Calculated properties

crystal & symmetry & method & Vzz(K) [×10²¹ V/m²] & quadrupole asymmetry parameter for potassium & unsigned quadrupole coupling constant (QCC) of K [MHz] & position of the highest-frequency peak in the potassium NQR spectrum [MHz] & Vzz(Cu) [×10²¹ V/m²] & quadrupole asymmetry parameter for copper \\
\hline
KCuSeBr6 & #5 & r²SCAN+rVV10 & 0.95 & 0.62 & 1.39 & 0.737 & 3.36 & 0.40 \\